With r²SCAN+rVV10, we obtain for a film of Al(111) on Mo₅Si₃(110) a work of separation of 3.46 J/m², a shortest distance across of 2.58 Å and a contact potential of -0.52 eV.
With HSE06 with spin–orbit coupling, we obtain for the In₀.₁₈₇₅Ga₀.₈₁₂₅As₀.₅₆₂₅P₀.₄₃₇₅/GaAs heterojunction on GaAs(001) an electron barrier from the first layer into the second of -0.059 eV, a hole barrier from the first layer into the second of -0.159 eV, a calculated first layer's gap of 1.522 eV and a calculated second layer's gap of 1.304 eV.
With r²SCAN+rVV10 with HSE06 band edges, we obtain for the Ta₃N₅(011)–Fe(110) interface an electron barrier of 0.26 eV.
Calculations on a film of Pt₂B(0001) on Mg₄Nb₂O₉(0001) with r²SCAN+rVV10 yield a shortest distance across of 2.75 Å and an interface dipole of 1.82 eV.
With DFT-r2SCAN, we obtain for Hf₃Rh₅ on an O-terminated diamond(111) substrate an interface energy of -4.31 J/m².
With DFT-r2SCAN, we obtain for Ru impurity at the Ni site of the NiSi(010)/Si(001) heterointerface (impurity sheet density 0.84×10¹⁴ cm⁻²) (remark: an idealized interface; this method failed its lab check) a segregation energy (from the interior of NiSi) of -0.33 eV and a shift of the electron barrier (doped less clean) of 0.06 eV.
Calculations on P-3m1 Ag2F(01-11) on P-3m1 CaMg2Sb2(0001) with r²SCAN+rVV10 with HSE06 band edges (remark: this method failed a lab check: a barrier's change between two metals on one substrate) yield an electron barrier of 1.08 eV and a hole barrier of 0.09 eV.
With r²SCAN+rVV10, we obtain for Sr(001) on TaN-ended TaN(0001) (ε-TaN structure) (remark: this method failed its lab check) a work of separation of 2.63 J/m², a work of adhesion (at most twice the metal's surface energy) of 0.84 J/m² and a contact angle of 0 degrees.
Calculations on a bilayer of LaI₂ with r²SCAN+rVV10 (remark: this method failed a lab check: normal stiffness) yield a normal stiffness of 38.7 GPa/nm.
With r²SCAN+rVV10, we obtain for a film of Sc₂C(0001) on Pt₂Si(112) a work of separation of 4.02 J/m², a shortest distance across of 2.65 Å and a contact potential of -1.08 eV.
Calculations on amorphous SiO₂/largely crystalline HfO₂ with an oxide layer whose cations are 75% Eu and 25% Rb with r²SCAN with HSE06's opening (remark: a learned potential made the glass; 4f levels left out) yield a calculated slab gap of 4.818 eV.
With r²SCAN+rVV10, we obtain for a film of AgIn₅Se₈(001) on PbZrO₃(001) a work of separation of 0.59 J/m², a shortest distance across of 2.23 Å and an interface dipole of -0.28 eV.
With r²SCAN+rVV10 with HSE06 band edges, we obtain for KHgF₃(100) with a SrMg₂N₂(0001) overlayer a valence offset (film less substrate) of 1.42 eV and a conduction offset (film less substrate) of 2.20 eV.
With r²SCAN+rVV10, we obtain for HgCdTe₂(100) [zincblende (110)] with a ZnSnSb₂(110) overlayer, lattice match 2 (remark: not checked against measurements) a valence offset (film less substrate) of 0.51 eV and a conduction offset (film less substrate) of 0.52 eV.
Calculations on P63/mmc Re(10-10) on P42/mnm MgF2(101) with r²SCAN+rVV10 yield a shortest distance across of 2.22 Å and an interface dipole of 0.89 eV.
Calculations on YPt₃ on an AlGaN₂(000-1) substrate with DFT-r2SCAN yield an interface energy of 0.87 J/m².